First-principles data

Within r²SCAN, oxygen vacancy, low-density amorphous InGaZnO4, 5.24 g/cc (mean across O sites with 3 In in the first coordination shell) (remark: a learned potential made the glass; not checked against measurements) is found to have an energy relative to the average O site (charge +2) of -0.33 eV.
Within r²SCAN+rVV10, a single Mo atom adsorbed on a pseudomorphic W single layer on Mo(110) (remark: this method missed its lab check on metal adatoms; the added element's arrangement is assumed) is found to have an adsorption energy from the free atom (negative if bound) of -5.271 eV.
Within transition-state theory on r²SCAN+rVV10, (cyclopentadienyl)tris(dimethylamido)hafnium adsorbed on a full inhibitor layer of methanesulfonic acid (bound by MeSO3H + OH* → CH3SO3* + H2O; 4.2 per nm²), less one molecule per cell, on a-HfO2 (6.7 OH/nm²) (1.19 nm² supercell) (remark: not checked against measurements; one patch of a glass that a learned potential made; the reference layer relaxed to a lower form; with estimated vibrations) is found to have a Arrhenius activation energy of molecular desorption (250 °C) of 0.81 eV, a log10 of the prefactor of molecular desorption in s⁻¹ (250 °C) of 19.1, a log10 of the rate constant of molecular desorption in s⁻¹ (150 °C) of 9.5, a log10 of the rate constant of molecular desorption in s⁻¹ (250 °C) of 11.3 and a log10 of the rate constant of molecular desorption in s⁻¹ (350 °C) of 12.6.
Within PBEsol, the band of the Si-O stretch of OH bonded to Si (mixed with the motion of the slab's own bonds; the 2nd highest in wavenumber of 3 such; one mode per cell) at the reacting site after the step O-H* + Si(nPr)(OMe)3 → O-Si(nPr)(OMe)2* + MeOH on OH-terminated α-cristobalite SiO2(101) with 4.9 single Si-OH groups per nm² (cell area 1.6 nm²) (remark: the product may have lower forms) is found to have a mean length of the stretching bonds of 1.629 Å.
MoO2Cl2 adsorbed on a full inhibitor layer of dichlorodimethylsilane (bound by SiMe2Cl2 + H* → SiC2H6Cl* + HCl; 2.6 per nm²) on amorphous Si3N4 with 4.3 NH2 and 4.3 NH per nm² (1.16 nm² cell) was studied in transition-state theory on HSE06-D3(BJ)//r²SCAN+rVV10 (remark: not checked against measurements; one patch of a glass that a learned potential made; the slab has a lower form; with estimated vibrations), where its Arrhenius activation energy of molecular desorption (400 °C) equals 0.96 eV, its log10 of the rate constant of molecular desorption in s⁻¹ (250 °C) equals 9.5, its log10 of the rate constant of molecular desorption in s⁻¹ (400 °C) equals 11.6 and its log10 of the rate constant of molecular desorption in s⁻¹ (550 °C) equals 12.9.
A Zn atom (bonded to 4 O; 2.66 Å from the defect) at interstitial H (charge +1; as a hydroxyl; nearest metals Zn at 2.6 Å, Zn at 2.7 Å, Zn at 2.8 Å, Zn at 3.0 Å and Zn at 3.0 Å) in amorphous GaZnO_x (Ga/Zn = 1/5) was studied in HSE06 on r²SCAN geometries (remark: such values missed their lab check; a learned potential made the glass; includes a lasting rearrangement of the glass), where its quadrupole coupling C_Q of ⁶⁷Zn equals 17.8 MHz.
Within scalar-relativistic r²SCAN, the Rh–Rh pair (neutral atoms, isolated) (lowest-lying electronic state obtained) is found to have an energy of the next electron configuration found above the lowest (0.9 Å apart) of 0.33 eV, an energy of the next electron configuration found above the lowest (1 Å apart) of 0.08 eV, an energy of the next electron configuration found above the lowest (1.1 Å apart) of 0.23 eV, an energy of the next electron configuration found above the lowest (1.2 Å apart) of 0.14 eV, an energy of the next electron configuration found above the lowest (1.3 Å apart) of 0.17 eV and an energy of the next electron configuration found above the lowest (1.4 Å apart) of 0.35 eV.
the gas-phase dissociative ionization e⁻ + CdF2 → CdF + F⁺ + 2 e⁻ was studied in B2GP-PLYP-D3(BJ)//ωB97X-D3(BJ) (remark: not checked against measurements), where its thermochemical threshold energy at 0 K equals 21.74 eV.